First-principles data

| Formula | Space group | Case | Method | Interchain binding energy (HSE06+TS) [meV/Å] |
|---|---|---|---|---|
| CdC2O2N2H6I2 | P-1, triclinic | scheme: MBD-FI, parts: chains | HSE06+TS (on r²SCAN+rVV10's structures) | 337 |